Computed values

- Ba5SnS6 [C2/m]: AK13 (remark: doubtful) mean electron effective mass 0.66 m_e
- Fe2CoGe [P4/mmm]: r2SCAN (remark: doubtful; without LO-TO splitting) highest zone-center phonon frequency 279 cm-1